Calculated properties

We ran r2SCAN on Ga4Pd2RuY [#166] and found that its nearest neighbours (Pd–Ga) is 2.55 Å, its nearest neighbours (Ru–Ga) is 2.58 Å and its nearest neighbours (Y–Ga) is 3.00 Å.

We ran r2SCAN on TiZrGe [#189] and found that its formation energy is -0.82 eV per atom.